DFT results

Q: What does B3LYP-D4/C-PCM give for the first transition state in the aqueous cleavage of the Ge-S bond of Ge(OH)3-SGeH3 (a cluster model of sulfur-passivated germanium) by F⁻ (3 further explicit waters, etchant at 1 mol/L, associative path; at this point: Ge-F forms)?
A: The Ge-S distance (bond to the leaving group) is 2.222 Å, the magnitude of the imaginary frequency is 105 cm-1, the Ge-F distance (forming bond) is 2.475 Å and the angle between the forming bond and the bond to the leaving group is 80 degrees.

Q: What does B3LYP-D4/C-PCM give for Ge(OH)3–SGeH3 in an aqueous environment (before the bond indicated by the dash is attacked)?
A: The Ge-S distance (bond to the leaving group) is 2.200 Å.

Q: What does B3LYP-D4/C-PCM give for the fourth transition state in the aqueous oxidation of the Ge-S bond of GeH2(OH)-SGeH3 (a cluster model of GeS2) by H2O2 (3 further explicit waters, etchant at 1 mol/L, multistep oxidation; at this point: Ge-S breaks and H transfer)?
A: The Ge-S distance (bond to the leaving group) is 3.112 Å and the magnitude of the imaginary frequency is 472 cm-1.